Computed values

Within r2SCAN+rVV10, layered hexagonal AlN (layers constrained to be planar) with 25% of the cations replaced by Y atoms that fill adjacent basal planes one after another (variable-cell relaxation to zero stress, Al36Y12N48 supercell) is found to have an effective coordination number of Y of 4.4, a mean bond length of Y of 2.127 Å, an effective coordination number of Al of 4.6, a mean bond length of Al of 2.035 Å, an effective coordination number of N of 4.5 and a mean bond length of N of 2.056 Å.